DFT results

La6Pt3Ag (P2_1/m) | r2SCAN | electrons per atom (filled shells, Ag 4d) 9.7 | band centre from the Fermi level (filled shells, Ag 4d) -5.26 eV
C18H16CuNa2O16 (P-1) | r2SCAN+rVV10 | elastic constant (C44) 6.6 GPa | elastic constant (C55) 36.2 GPa | elastic constant (C66) 9.8 GPa | elastic constant (C14) -1.9 GPa | elastic constant (C15) -6.8 GPa | elastic constant (C16) 8.2 GPa